Calculated properties

According to RPBE//rev-vdW-DF2, the reaction 12 CoSi2(s) + Co(Me-amd)2(g) → Si3N4(s) + 13 CoSi(s) + 8 SiC(s) + 9 H2(g) (Me-amd: N,N'-dimethylacetamidinate) (remark: this method missed its lab check, putting depositions too far uphill) has a reaction free energy with each gas at 1 bar (200 °C) of -12.03 eV, a reaction free energy with each gas at 1 bar (300 °C) of -12.67 eV and a reaction free energy with each gas at 1 bar (400 °C) of -13.31 eV.